First-principles data

a HfSSe/HfS<sub>2</sub> stack with the upper layer slid 1/6 of the long diagonal away from AbC CbA stacking, HfSSe uppermost in S-Hf-Se order from the bottom (sites lettered from the bottom, anions upper-case, strained to a shared lattice, AbC AcB at 1/3) was studied in r²SCAN+rVV10 (remark: not checked against measurements), where its energy relative to AbC AcB stacking equals 37.17 meV per unit cell, its interlayer spacing between the facing atomic planes equals 3.372 Å and its electrostatic potential step (vacuum above minus below) equals -28.3 mV.
an interfacial S-vacancy–NH complex at the a-SiO<sub>2</sub>/1L-MoS<sub>2</sub> interface (1.5 Å inside the MoS<sub>2</sub> monolayer, measured from interface 1) was studied in HISS (remark: one site in one model; not checked against measurements), where its passivation reaction energy (negative if exothermic) exchanging atoms with N2 molecules and H2 molecules (Fermi level at mid-gap of monolayer MoS2) equals -2.88 eV and its passivation reaction energy (negative if exothermic) from NH3, releasing H2 (Fermi level at mid-gap of monolayer MoS2) equals -1.66 eV.
Within ωB97M-V/SMD//B3LYP-D4, the second intermediate in the aqueous cleavage of the In-As bond of In(OH)2(H2O)-AsH2 (a cluster model of InAs) by HF (1 further explicit water, etchant at 1 mol/L, a path on which the metal first binds the new group; at this point: with the bond whole and a new group other than water on the metal) is found to have a In-As Wiberg bond order (bond to the leaving group) of 0.57, an intrinsic atomic orbital charge on the central In of 1.49 e, an intrinsic atomic orbital charge on the leaving As of 0.32 e and a In-F Wiberg bond order (new bond) of 0.40.
Within r²SCAN+rVV10, a t-ZrO<sub>2</sub> (110) slab in vacuum (P42/nmc, 6 cation layers) (planes indexed using lattice constants 3.6, 3.6, 5.2 Å, after adsorption of 2 NH<sub>3</sub> on each face of the 26 Å² cell) (remark: not checked against measurements; the bare film is only metastable; it may have no barrier to the lower form; sensitive to the arrangement of H; only metastable) is found to have a change in ionisation energy from the bare film (from the bulk band edge, mean of both faces) of -2.62 eV.
Within r²SCAN+rVV10 on rev-vdW-DF2 geometries, an ordered monolayer of the phosphonic acid C11H25O4P (R-PO(OH)2 → RPO3H* + ½ H2, R = 11-hydroxyundecyl) on unmodified RuAl (110) surface (remark: not checked against measurements; r2SCAN+rVV10's magnetism here may be an artefact; a small difference, which magnifies errors) is found to have a reaction energy per added molecule (on going from 3.19 to 3.99 per nm², negative if favourable) of -2.7 eV.
Within binary-encounter-Bethe (BEB) theory on Hartree-Fock orbitals with an ωB97M-V threshold, gaseous SeH(OSiMe3) (name: hydrido(trimethylsiloxo)selenium) (remark: not checked against measurements) is found to have a total electron-impact ionization cross section at 10 eV of 0.259 Å², a total electron-impact ionization cross section at 12 eV of 0.781 Å², a total electron-impact ionization cross section at 15 eV of 2.21 Å², a total electron-impact ionization cross section at 20 eV of 6.15 Å², a total electron-impact ionization cross section at 30 eV of 11.7 Å² and a total electron-impact ionization cross section at 50 eV of 16.3 Å².
Si<sub>Al</sub>-V<sub>Al</sub> in w-AlN (spin-polarized, total moment 1 μB at charge state -1 and 0 μB at charge state -2, not the lowest-energy structure but a metastable one at charge state -1) was studied in HSE06 (remark: such values missed their lab check), where its emission width at 0 K (electron capture at charge -1) equals 0.57 eV.
SiH<sub>2</sub>I<sub>2</sub>* → SiH<sub>2</sub>I* + I* on Cl-precovered Co/Si-terminated CoSi(100) (8.5 Cl/nm²) (slab cell with a surface area of 1.17 nm²) was studied in rev-vdW-DF2 (remark: this method missed its lab check on clean surfaces' barriers; the saddle has no imaginary mode on a rigid slab; the surface itself rearranges; the layer rearranges into a higher form than its reference, and a lower one may exist; the barrier may be too low, as DFT didn't follow the whole path), where its energy of the transition state relative to the gas-phase reactant equals 1.88 eV.
The reaction Ge-Se + H2 → Ge-H + H-Se of one molecule with one Ge-Se bond in glassy GeSe (site selected as typical, Ge–Se distance 2.52 Å, first shell of 3 Se for the attacked Ge and 2 Ge for the leaving Se, Ge–Se–Ge = 109°) was studied in rev-vdW-DF2 on r²SCAN+rVV10 geometries (remark: the same calculation in r2SCAN+rVV10 missed its lab check on reaction energies; a learned potential made the glass; the attacked bond doesn't fully break; includes a lasting rearrangement of the glass), where its reaction energy (from the free gas and the empty glass, negative if favourable) equals 1.21 eV.
Within DD-PBE0 on HSE06 geometries, F on O's site next to Li on Ga's site in β-Ga2O3 (C2/m) (charge +1, spin 1, on the Ga site with 4 O at a mean 1.84 Å and the O site with 3 Ga at a mean 1.91 Å, about Cs symmetry, nucleus: Ga with 4 O at 1.83 to 1.86 Å, 3.27 Å from the atom with the most spin) is found to have a net spin on the atom (in its Voronoi cell) of -0.004 electrons.
Within PBEsol, polar orthorhombic (Pca21) Hf0.5Zr0.5O2 with Y on 6.25% of the cation sites and Cl on 3.12% of the anion sites (stress-free, one quasi-random Hf15Zr15Y2O62Cl2 cell) (remark: not checked against measurements) is found to have a mean optical permittivity of 5.33.
Within rev-vdW-DF2, an ordered monolayer of the amine C4H11N (R-NH2 → RNH2*, R = butyl) on bare Ir(111) (3.93 molecules per nm², 1 per cell) (remark: not checked against measurements; a thicker slab probably binds a little more strongly) is found to have a reaction energy per molecule (from the uncoated surface and the gas, negative if favourable) of -1.42 eV and a reaction energy per area (from the uncoated surface and the gas, negative if favourable) of -5.6 eV/nm².
P diffusion along the coincidence interface of Rh(111) with O-terminated α-quartz SiO<sub>2</sub>(0001) (13:4 surface unit cells, twist angle 13.9°, in-plane strain in SiO<sub>2</sub> of -1.5% and -1.5%) was studied in RPBE (remark: the same calculation in r2SCAN missed its lab check; an idealized interface; metastable, as the host can rebuild around the defect), where its energy of the P interstitial or interstitialcy above the most stable state of P there equals 0.00 eV.
acetic acid adsorbed on bare Si(111), with adatoms and rest atoms (2×2) (coverage 0.65 per nm², intact) was studied in r²SCAN+rVV10 (remark: this method missed its lab check; at best metastable, as a reacted form is lower in r2SCAN+rVV10; a bond of the surface opens), where its adsorption energy (negative if bound) equals -1.09 eV.
Within r²SCAN+rVV10, an O atom (in C5H7CuO2; bonded to C and Cu, and to W of the surface) of the adsorbed product of the step Cu(acac)2 → Cu(acac)* + acac* on bare W(110) (coverage 0.88 per nm²) (remark: the product may have lower forms) is found to have a bond length O-C of 1.44 Å, a bond length O-Cu of 2.00 Å, a bond length O-W (to the surface) of 2.01 Å and a height above the adsorbate-free surface's top heavy atom of 2.0 Å.
N<sub>O</sub>-N<sub>O</sub> in rhombohedral perovskite LaAlO<sub>3</sub> (charge 0, atom: N with 1 N at 1.67 Å, 1 Al at 1.86 Å and 4 La at 2.35 to 3.25 Å, part of the defect) was studied in HSE06 ΔSCF on r²SCAN geometries (remark: such values missed their lab check), where its core-level N 1s binding-energy shift (relative to N on O's site at charge -1) equals 2.06 eV.
Within rev-vdW-DF2, the band of the twist of CH2 bonded to C and two Ru (one mode per cell) at the reacting site after the step Et* → CH2=CH2* + H* (earlier: Et is adsorbed alone) on clean (0001) surface of ruthenium (1.0 nm² per periodic cell) (remark: not checked against measurements; the product may have lower forms) is found to have an infrared intensity (per cell, field normal to the surface) of 1.6 km/mol.
Within LDA, perovskite CaTiO<sub>3</sub> with 1 Ti replaced by In and 1 O by F in a supercell of 8 formula units (lowest-energy configuration found, zero stress, space group P1, pseudocubic axes with a ≤ b ≤ c) (remark: not checked against measurements; functionals disagree on how polar it is; the cell is polar, so this may be a frozen ferroelectric's response; includes local shifts around the defects) is found to have an ionic polarization from formal charges of 3.9 μC/cm².
Within DD-r²SCAN, a vanadium substitutional on B in cubic BAs (most stable geometry for each charge state) (remark: not checked against measurements) is found to have a lowest principal value of the elastic dipole (positive if it expands the crystal) (charge -1, Fermi level at the valence band top) of 10.9 eV, a middle principal value of the elastic dipole (positive if it expands the crystal) (charge -1, Fermi level at the valence band top) of 10.9 eV and a highest principal value of the elastic dipole (positive if it expands the crystal) (charge -1, Fermi level at the valence band top) of 11.5 eV.
the reaction Mo((CH3)3CN)2(N(CH3)2)2* → Mo((CH3)3CN)2(CH3NCH2)(N(CH3)2)* + H* on Mo(321) precovered with 1.8 (CH3)3CN per nm² (slab cell with a surface area of 1.67 nm²) was studied in harmonic transition-state theory on r²SCAN+rVV10//rev-vdW-DF2 (remark: the same calculation in rev-vdW-DF2 missed its lab check on clean surfaces' barriers; may be too fast, as any rise to the separated fragments isn't counted), where its log10 of the reaction probability per collision from the gas (300 °C, if the layer doesn't block it) equals 0.0.
Within r²SCAN+rVV10 with HSE06 band edges, the Ir<sub>Al</sub> defect in In<sub>3</sub>AlAs<sub>4</sub> (P-43m) (ordered phase of the alloy) is found to have a highest stable charge of 2 e.
EtSH adsorbed on diamond(111), with one H on each top C atom (undissociated, 1.14 molecules/nm²) was studied in HSE06-D3//r²SCAN+rVV10 (remark: not checked against measurements), where its adsorption energy (negative if bound) equals -0.34 eV.
Within r²SCAN+rVV10, Ga adatom on a free-standing 1H-WS<sub>2</sub> monolayer with two neighbouring V_S2 column vacancies, top and bottom S missing in each (where the atom settles on the sheet) is found to have a Bader charge of Ga of 0.41 e, a Hirshfeld moment of Ga of 0.04 μB, a net spin moment of 1 μB, a shortest Ga-S distance of 2.65 Å and a shortest Ga-W distance of 2.85 Å.
Within r2SCAN, Rh diffusion by exchange with a vacancy in VN (P-6m2) (on the N sublattice, in a pair with one N vacancy) is found to have a Bader charge of Rh (in the lowest state) of -0.60 e, a magnetic moment of Rh (in the lowest state) of 0 μB, a relaxation volume (in the lowest state) of 11.4 Å³, a shortest Rh-V distance (in the lowest state) of 2.22 Å and a shortest Rh-N distance (in the lowest state) of 2.28 Å.
Within r2SCAN, H<sub>i</sub>-H<sub>i</sub> in zinc-blende ZnTe (charge 0, nearly D2d symmetry, local vibrational mode: the 4th highest of 4, a hindered rotation of H2, far from harmonic, degenerate, in a phonon gap) (remark: its lab check passed, but had no case like this) is found to have a harmonic wavenumber of 154 cm-1.
Within r²SCAN+rVV10, the reaction Si-CH3 + H2S → Si-SH + CH4 of one molecule with one Si-CH3 bond in organosilica glass (SiCOH) with Si:CH3 = 3:1 (model composition Si<sub>30</sub>C<sub>10</sub>O<sub>55</sub>H<sub>30</sub>) (attack at the Si of one SiO3C1 unit, 1.84 Å bond picked for low saddle-point energy, leaving C attached to 3 H and 1 Si at 109°, 111° and 112° to this bond) (remark: the glass is a bond-switching model) is found to have a calculated gap of the cell at Γ (before the molecule comes) of 6.27 eV, a calculated gap of the cell at Γ (with the molecule beside it, before it reacts) of 4.77 eV, a calculated gap of the cell at Γ (at the transition state) of 4.72 eV and a calculated gap of the cell at Γ (in the product) of 5.42 eV.
a single In adatom on Al(100) was studied in r²SCAN+rVV10 (remark: this method missed its lab check on barriers), where its hopping diffusion barrier in the easiest direction equals 0.305 eV and its barrier for exchange with a surface atom equals 0.549 eV.
subsurface interstitial H under the Si/Ti-terminated TiSi(210) surface (axes b < c < a, the most weakly bound atom of an adsorbed layer of 10.3 H atoms/nm² (10 per cell), with the others left on the surface, most stable site 2.15 to 4.3 Å deep) was studied in r²SCAN+rVV10 on rescaled rev-vdW-DF2 geometries (remark: the same calculation in rev-vdW-DF2 missed its lab check on pure metals), where its energy relative to H on the surface equals 0.15 eV.
Within r2SCAN, F<sub>O</sub>-Ti<sub>Hf</sub> in monoclinic HfO<sub>2</sub> (O site, CN = 3 (Hf), d<sub>avg</sub> = 2.08 Å, M = 1 μB (q = 0), 2 μB (q = -1)) (remark: such energies were too low in their lab check) is found to have a vertical photoionization energy (electron release from charge -1) of 1.29 eV.
*CH<sub>2</sub>CCH → *CH<sub>2</sub> + *CHC on the Al-terminated (100) facet of NiAl was studied in optB88-vdW//rev-vdW-DF2 (remark: the same calculation in rev-vdW-DF2 missed its lab check), where its activation barrier from the adsorbed reactant equals 1.86 eV.
Within r²SCAN on HSE06 geometries, Hf on Al's site in θ-Al2O3 (C2/m) (charge 0, spin 1/2, on the Al site with 6 O at a mean 1.93 Å, about Cs symmetry, nucleus: O with 2 Al at 1.76 to 1.81 Å and 1 Hf at 2.04 Å, 2.04 Å from the atom with the most spin, mean of 2 alike) is found to have a quadrupole coupling eQVzz/h of ¹⁷O of -1.27 MHz and a net spin on the atom (in its Voronoi cell) of 0.079 electrons.
The reaction Si-O + HF → Si-F + H-O of one molecule with one Si-O bond in amorphous CaMgSi2O6 (at one 1.67 Å bond picked as typical, with the attacked Si bonded to 4 O, and the leaving O to 2 Si and 1 Ca at angles of 88° and 111° to the bond) was studied in rev-vdW-DF2 on r²SCAN+rVV10 geometries (remark: the same calculation in r2SCAN+rVV10 missed its lab check on reaction energies; a learned potential made the glass; other bonds change too; the search is unsure in glasses with a metal), where its reaction energy (from the free gas and the empty glass, negative if favourable) equals -0.13 eV.